{"compound": "α-cristobalite SiO2(101) slab bearing 4.9 single silanols (≡Si-OH) per square nanometer of surface", "system": "band of the Si-O stretch of O bonded to Ru and Si (one mode per cell) at the reacting site after the step O-Ru(C5H5)(CO)2* + H2O → O-Ru(OH)(CO)2* + CpH (earlier: RuCpEt(CO)2 binds at O-H and loses Et as C2H6), 1.6 nm² per periodic cell", "method": "r2SCAN+rVV10", "remark": "not checked against measurements; the product may have lower forms", "infrared intensity I_⊥ (per cell, field perpendicular to the surface plane) [km/mol]": 140}
{"compound": "β-Si3N4(0001) with 6.0 NH2 and 6.0 NH per nm²", "system": "band of the wag of CH2 bonded to C and N (mixed with the umbrella of CH3 bonded to C; one mode per cell) at the reacting site after the step N-Hf(NH2)(NEtMe)2* + NH3 → N-Hf(NH2)2(NEtMe)* + HNEtMe (earlier: Hf(NEtMe)4 binds at N-H and loses NEtMe as HNEtMe, then NH3 replaces the grafted group's NEtMe with NH2, releasing HNEtMe), 1.5 nm² cell", "method": "rev-vdW-DF2", "remark": "not checked against measurements; the product may have lower forms", "infrared intensity I_⊥ (per cell, field perpendicular to the surface plane) [km/mol]": 0.8}
{"compound": "a-InGaZnO4 surface at a coverage of 6.9 OH/nm²", "system": "band of the symmetric Mo-O stretch of O bonded to Mo (one mode per cell) at the reacting site before the step O-MoO2Cl* + H2O → O-MoO2(OH)* + HCl (earlier: MoO2Cl2 binds at O-H and loses Cl as HCl), 1.2 nm² per periodic cell", "method": "rev-vdW-DF2", "remark": "not checked against measurements; one small patch, and a learned potential made the glass", "infrared intensity I_⊥ (per cell, field perpendicular to the surface plane) [km/mol]": 32}
{"compound": "otherwise Cl-covered Si(001)-2×1", "system": "band of the antisymmetric As-Cl stretch of Cl bonded to As (one mode per cell) at the reacting site after the step AsCl3(g) → AsCl2* + Cl* (at the two atoms of one dimer (bare Si and bare Si)), 2.4 nm² cell", "method": "rev-vdW-DF2", "remark": "not checked against measurements; the product may have lower forms", "infrared intensity I_⊥ (per cell, field perpendicular to the surface plane) [km/mol]": 0.8}
{"compound": "Ge(100)-(2×1) with 0.5 ML SH and 0.5 ML H (one of each on every dimer, SH all on one side of the row)", "system": "band of the bend of SH bonded to Ge and Hf (the higher in wavenumber of 2 such; one mode per cell) at the reacting site after the step S-H* + HfCl4 → S-HfCl3* + HCl, 1.3 nm² per periodic cell", "method": "r2SCAN+rVV10", "remark": "not checked against measurements; the product may have lower forms", "infrared intensity I_⊥ (per cell, field perpendicular to the surface plane) [km/mol]": 0.0}
{"compound": "bare AlN(10-10) surface with no adsorbates", "system": "band of the C-H stretch of CH3 bonded to Al and Si (one mode per cell) at the reacting site after the step SiMe3(NMe2) → SiMe3* + NMe2*, 0.9 nm² per periodic cell", "method": "r2SCAN+rVV10", "remark": "not checked against measurements; the product may have lower forms", "infrared intensity I_⊥ (per cell, field perpendicular to the surface plane) [km/mol]": 0.1}
{"compound": "hydroxylated (-111) surface of monoclinic HfO2 with 2.3 terminal OH/nm² and 2.3 bridging OH/nm²", "system": "band of the skeletal bend at Mo bonded to five F and two O (mixed with the skeletal bend at Hf bonded to F and six O; the higher in wavenumber of 2 such; one mode per cell) at the reacting site after the step O-H* + MoF6 → O-MoF5* + HF, 1.3 nm² per periodic cell", "method": "GGA-PBEsol", "remark": "not checked against measurements; other bonds also changed, which the equation doesn't show; the product may have lower forms; less sure, as it couples to atoms that were held", "infrared intensity I_⊥ (per cell, field perpendicular to the surface plane) [km/mol]": 7.4}
{"compound": "clean Mo(110)", "system": "band of the rock of CH3 bonded to three Mo (the lower in wavenumber of 2 such; one mode per cell) at the reacting site after the step Pt(MeCp)Me3 → Pt(MeCp)Me2* + Me*, 1.1 nm² per periodic cell", "method": "rev-vdW-DF2", "remark": "not checked against measurements; other bonds also changed, which the equation doesn't show; the product may have lower forms", "infrared intensity I_⊥ (per cell, field perpendicular to the surface plane) [km/mol]": 0.2}
{"compound": "clean Ru(0001)", "system": "band of the antisymmetric C-H stretch of CH3 bonded to Al (2 modes per cell) at the reacting site after the step AlMe2(OiPr) → AlMe(OiPr)* + Me*, 1.0 nm² per periodic cell", "method": "rev-vdW-DF2", "remark": "not checked against measurements; the product may have lower forms", "infrared intensity I_⊥ (per cell, field perpendicular to the surface plane) [km/mol]": 1.3}
{"compound": "fluorinated hexagonal La2O3(0001), with 15.0 F per nm²", "system": "band of the antisymmetric La-O stretch of O bonded to three La (one mode per cell), 1.2 nm² per periodic cell", "method": "rev-vdW-DF2", "remark": "not checked against measurements; one of several forms of this termination", "infrared intensity I_⊥ (per cell, field perpendicular to the surface plane) [km/mol]": 46}
{"compound": "hydroxylated α-Al2O3(0001) with a bridging OH density of 15.3 nm⁻²", "system": "band of the C-C stretch of CH2 bonded to C and Si (mixed with the C-C stretch of CH3 bonded to C; rock of CH3 bonded to C; the lower in wavenumber of 2 such; one mode per cell) at the reacting site after the step O-H* + Si(nPr)Cl3 → O-Si(nPr)Cl2* + HCl, 1.4 nm² per periodic cell", "method": "GGA-PBEsol", "remark": "not checked against measurements; the product may have lower forms", "infrared intensity I_⊥ (per cell, field perpendicular to the surface plane) [km/mol]": 12}
{"compound": "clean Si0.75Ge0.25(001) (2 × 1)", "system": "band of the wag of PH2 bonded to Si (one mode per cell) at the reacting site after the step PH3(g) → PH2* + H* (at the two atoms of one dimer (bare Si and bare Si)), 2.4 nm² per periodic cell", "method": "rev-vdW-DF2", "remark": "not checked against measurements; the product may have lower forms", "infrared intensity I_⊥ (per cell, field perpendicular to the surface plane) [km/mol]": 1.5}
{"compound": "clean Ir(111)", "system": "band of the Ir-H stretch of IrH bonded to 9 Ir (one mode per cell) at the reacting site before the step Me* + H* → CH4 (earlier: CH4 dissociates at a bond to H), 1.0 nm² per periodic cell", "method": "rev-vdW-DF2", "remark": "not checked against measurements", "infrared intensity I_⊥ (per cell, field perpendicular to the surface plane) [km/mol]": 0.3}
{"compound": "hydrogen-covered (0001) face of 4H-SiC with bilayer-height steps", "system": "band of the bend of SiH bonded to three C (2 modes per cell) at the reacting site before the step H* + H* → H2(g) (at an atom of a step's edge and the lower terrace's nearest (C-H and Si-H); with very narrow terraces), 2.6 nm² per periodic cell", "method": "r2SCAN+rVV10", "remark": "not checked against measurements; less sure, as it couples to atoms that were held", "infrared intensity I_⊥ (per cell, field perpendicular to the surface plane) [km/mol]": 0.2}